[r2SCAN on HSE06 geometries] hexagonal La2O3 (P-3m1), Co on La's site, charge -2, spin 1, about C1 symmetry, nucleus: La with 7 O at 2.36 to 2.74 Å and 1 Co at 3.08 Å, 3.08 Å from the atom with the most spin (remark: hardly checked against measurements for such a metal; the isotropic part lacks core polarization): ¹³⁹La isotropic hyperfine coupling constant = -3.65 MHz, b(¹³⁹La) (A∥ = a_iso + 2b) = -0.47 MHz